First-principles data

GaAlInN₃ (gallium aluminum indium nitride) (space group Cc) / r2SCAN / median ħω of optical transitions: 7.428 eV / enthalpy of mixing ΔH_mix from the Cc end members GaAl₂N₃ and GaIn₂N₃: 16.86 meV atom⁻¹
TiTa2Ru5Al2 (space group P4/mmm), (101) surface, 12.1 Å film / r2SCAN / DOS within ~0.2 eV of EF: 0.481 states/eV per atom
La-Rh-In compound LaRhIn (space group P31m), neutral Rh antisite on the In site, calculated in a cell of 27 atoms / rev-vdW-DF2 / DOS within ~0.4 eV of EF: 0.720 states/eV per atom
ZnPb₃Si₂ (zinc lead silicide) (space group Pn3̄m) / PBEsol (remark: doubtful: the cell and its end members may not have kept one structure) / enthalpy of mixing ΔH_mix from the Fm3̄m end members Zn₂Si and Pb₂Si: 135.8 meV atom⁻¹
Zr7C3N4 (space group C2/m), P substituting for N (site 1 of 2), 1 in 12 / HSE06 / DOS within ~0.4 eV of EF: 0.217 states/eV per atom
Cu₃NbSeTe₃ (space group R3m), Bi on the Se site, 1 out of 4 / HSE06 / energy of substitution: 2.62 eV
BaMg₂Zn₂Ge₂ (barium magnesium zinc germanide) (space group R3̄m), (112̄0) slab, 4.5 Å slab / PBEsol / calculated Eg (direct): 0.380 eV
CsLiSeO4 (space group F-43m), (110) surface, 5.8 Å film / r2SCAN / CBM depth below vacuum: 0.95 eV
Fe-Co-Ni compound FeCoNi₃ (space group I4mm), (110) slab, 6.9 Å slab / PBEsol / DOS within ~0.2 eV of EF: 1.330 states/eV per atom / spin polarisation near the Fermi level: -74.06 % / maximum site-projected spin moment: 2.943 μ_B
Zr₄Pd₂Bi₃Sb₃ (zirconium palladium bismuth antimonide) (space group Fmm2) / PBEsol / calculated band gap: 0.00 eV
ordered Mg₀.₅Cd₀.₂₅Zn₀.₂₅Se (space group Cm) / PBEsol / vt (polycrystal): 1.946 km s⁻¹ / ΘD (elastic): 221.1 K
Yb-Pb compound YbPb₃ (space group Pm3̄m) / r2SCAN+SOC (remark: doubtful) / mean Fermi velocity ⟨vF⟩: 1.547 10⁵ m/s
Y-Sc-Au compound Y₂ScAu (space group Imm2), (010) slab, 5.1 Å slab / r2SCAN / average nearest-neighbour interatomic distance: 2.874 Å / vertical distance between the film's topmost and bottommost nuclei: 2.905 Å / minimum interatomic distance: 2.808 Å
Zr-Ir-Zn compound Zr₂IrZn (space group P2₁/m), (010) slab, 8.6 Å slab / r2SCAN / electron work function: 3.94 eV
orthorhombic MgGeN₂, Mn on the Ge site, 1 out of 8 / DD-r2SCANH / calculated highest occupied to lowest unoccupied eigenvalue gap: 2.377 eV / net magnetic moment of the simulation cell (spin only): 3 μ_B / maximum site-projected spin moment: 2.983 μ_B
Al₆N₂P₃As (space group Cm) / PET-OMat-S+D3(BJ) (machine-learned potential) / formation energy from the elements: -0.66 eV atom⁻¹
CdAl4P4Se (space group R3m), neutral Al-on-P antisite (site 1 of 4), 40-atom cell, from the pure elements / r2SCAN (remark: doubtful) / defect formation energy: 3.91 eV
La2Ag3GaAl4 (space group P-4m2), neutral Al-on-La antisite, 30-atom cell, from the pure elements / HSE06 (remark: doubtful: it includes the strain energy of another functional's geometry) / defect formation energy: 3.83 eV
MnPbTeO₆ (space group P312), neutral interstitial F atom, calculated in a cell of 27 atoms / r2SCAN-L (remark: not the ground state) / calculated largest spacing between adjacent energy levels near the Fermi level: 1.136 eV / calculated highest occupied to lowest unoccupied eigenvalue gap: 0.000 eV
ordered Al₁.₅Ga₀.₅TiO₅ (space group Cm) / r2SCAN / mean separation ⟨d⟩ between aluminum and its 6 closest neighbors: 1.922 Å / mean separation ⟨d⟩ between gallium and its 6 closest neighbors: 1.993 Å
Ti₄Ni₂P₃ (titanium nickel phosphide) (space group Amm2), (010) slab, 5.4 Å slab / r2SCAN / DOS within ~0.2 eV of EF: 1.168 states/eV per atom
La-Au-Ag compound La₂Au₄Ag₃ (space group Fmmm) / PBEsol / DOS within ~0.2 eV of EF: 0.531 states/eV per atom
α-TeVO₄, (001) slab, 6.0 Å slab / PBEsol / CBM depth below vacuum: 3.99 eV
Ti4IrRh (space group P4/mmm), (101) surface, 5.8 Å film / HSEsol+SOC / electron work function: 3.32 eV